According to vdW-DF3-opt1, TiNbSb [P4/nmm] (remark: doubtful: it includes the strain energy of another functional's geometry) has a formation energy of -0.32 eV per atom. At the hybrid DFT (HSE06) level, CuAgCdSiSe2Te2 [C2] shows a formation energy of -0.38 eV per atom.